{"compound": "orthorhombic MgTa2O6", "space_group": "Pbcn", "system": "tantalum self-interstitial", "method": "r²SCAN with HSE06 band edges", "remark": "further charges may be stable", "(1+/0) defect level above the top of the valence band [eV]": 4.80, "(1+/0) defect level below the bottom of the conduction band [eV]": 0.96, "(0/1-) defect level above the top of the valence band [eV]": 4.81, "(0/1-) defect level below the bottom of the conduction band [eV]": 0.95, "(1-/3-) defect level above the top of the valence band [eV]": 5.15, "(1-/3-) defect level below the bottom of the conduction band [eV]": 0.61}
{"compound": "orthorhombic CaSiN2", "system": "hydrogen interstitial", "method": "DD-RSH-CAM", "(1+/1-) defect level above the top of the valence band [eV]": 3.36, "(1+/1-) defect level below the bottom of the conduction band [eV]": 2.09}